DFT results

Compound & Space group & Case & Method & Remark & Result \\
\hline
Hg$_{4}$ZnSe$_{2}$Te$_{3}$ & R3m & - & Stillinger-Weber (force field) & - & elastic stiffness constant C$_{44}$ 15.76 GPa; ν (Hill average) 0.345; polycrystalline longitudinal elastic wave velocity v$_{l}$ 3.003 km/s; transverse acoustic velocity v$_{T}$ in polycrystalline form 1.460 km/s; Debye temperature from elastic wave velocities 157.0 K \\
InAlPSb & Pmm2 & - & DFT-HSE06 & - & computed maximum gap around the Fermi energy 0.842 eV; computed HOMO-LUMO energy gap ΔE$_{HL}$ 0.842 eV \\
Ti$_{4}$Ru$_{5}$Ge & P4/mmm & (1 0 1) surface, slab thickness = 9.0 Å & DFT-r2SCAN & - & workfunction 3.6 eV \\
Cd$_{3}$O$_{2}$Cl$_{2}$ & P2$_{1}$/c & (0 0 1) surface, slab thickness = 8.9 Å & rMGGAC & - & ionisation energy 6.6 eV \\
Fe$_{4}$Pt$_{5}$Pd & P4/mmm & - & EAM (force field) & - & elastic stiffness constant C$_{44}$ 87.30 GPa; ν (Hill average) 0.381 \\
CaSb & R3m & - & DFT-r2SCAN & - & cell length a 4.885 Å; c lattice constant 19.21 Å \\
PbCd$_{3}$Se$_{2}$Te$_{2}$ & Pm & neutral tellurium antisite on the lead site, 32-atom host supercell, chemical potentials taken from the elemental phases & DFT-HSE06 & - & defect formation enthalpy ΔH$_{f}$ 1.9 eV \\
BeZn$_{3}$Se$_{4}$ & R3m & (11$\bar{2}$0) surface, slab thickness = 5.8 Å & DFT-HSE06 & - & ionisation energy 6.4 eV \\
V3AgS6 & R-3 & - & DFT-PBEsol & - & cell length a 5.455 Å; c lattice constant 20.23 Å; D$_{calc}$ 4.328 g/cc; average nearest-neighbor distance ⟨d$_{NN}$⟩ 2.346 Å; min. internuclear distance 2.312 Å \\
ScTa$_{2}$Ga$_{4}$ & I4/mmm & - & r²SCAN-L & - & electronic density of states near the Fermi level (within about 0.2 eV) 0.374 states/eV per atom \\
WAl & P4/nmm & (1 0 1) surface, slab thickness = 11.3 Å & rev-vdW-DF2 & - & electronic density of states near the Fermi level (within about 0.2 eV) 0.467 states/eV per atom \\
Al2CS & I-42d & As substituting for S, 1 in 10 & DFT-HSE06 & - & computed maximum gap around the Fermi energy 1.309 eV; computed HOMO-LUMO energy gap ΔE$_{HL}$ 0.593 eV; net spin magnetization integrated over the cell 1 μ_B; largest local spin magnetic moment μ$_{spin}$ 0.320 μ_B \\
Hf$_{4}$NbMoC$_{6}$ & Amm2 & - & mBEEF & doubtful: it includes the strain energy of another functional's geometry & ΔH$_{f}$ -0.6 eV/atom \\
Hf$_{4}$TaSe$_{10}$ & P$\bar{1}$ & lanthanum-for-hafnium substitution (site 1 of 2), sublattice concentration 1/8 & optB86b-vdW & doubtful: it includes the strain energy of another functional's geometry & ΔE$_{sub}$ 0.0 eV \\
BaMo$_{3}$Se$_{3}$ & P6$_{3}$/m & (10$\bar{1}$0) surface, slab thickness = 7.7 Å & vdW-DF3-opt1 & - & computed electronic band gap 0.0 eV \\
HgZn$_{2}$S$_{2}$Te & P3m1 & phosphorus-for-sulfur substitution (next to 1 Hg and 3 Zn), sublattice concentration 1/8 & SG4 & - & computed maximum gap around the Fermi energy 0.209 eV; computed HOMO-LUMO energy gap ΔE$_{HL}$ 0.000 eV \\
Ca$_{2}$Cu$_{4}$PtGe$_{3}$ & P$\bar{4}$m2 & neutral germanium vacancy (4-fold site), 30-atom host supercell, chemical potentials taken from the elemental phases & r²SCAN+SOC & doubtful & defect formation enthalpy ΔH$_{f}$ 1.6 eV \\
half-Heusler TaCoSn & - & aluminum-for-tin substitution, sublattice concentration 1/8 & DFT-r2SCAN & doubtful: the moment doesn't fit the electron count, so bands are partly filled on this k-mesh & net spin magnetization integrated over the cell 0.778 μ_B; largest local spin magnetic moment μ$_{spin}$ 0.113 μ_B \\
AgCu & P4/mmm & - & SevenNet-l3i5 (machine-learned potential) & - & bulk modulus K 107 GPa \\
Zr$_{2}$Ta$_{2}$Se$_{7}$S & P3m1 & dopants far apart & HSE06+D3(BJ) & doubtful: it includes the strain energy of another functional's geometry & pair association energy (negative favors association) -0.154 eV \\
Sc$_{2}$Si$_{3}$ & Fdd2 & zirconium-for-scandium substitution, sublattice concentration 1/12 & rev-vdW-DF2 & - & electronic density of states near the Fermi level (within about 0.4 eV) 0.379 states/eV per atom \\
SrSn$_{2}$Te$_{3}$ & Immm & (0 1 0) surface, slab thickness = 9.6 Å & DFT-PBEsol & - & ionisation energy 4.2 eV \\
VNi$_{2}$Ge & P2$_{1}$/m & (0 1 0) surface, slab thickness = 5.7 Å & DFT-PBEsol & - & surface energy per unit area 2.1 J/m2 \\
Fe$_{3}$CoNi$_{8}$ & Cmmm & neutral cobalt antisite on the iron site (next to 1 Co and 11 Ni), 24-atom host supercell, chemical potentials taken from the elemental phases & PET-OMat-S (machine-learned potential) & - & defect formation enthalpy ΔH$_{f}$ 0.4 eV \\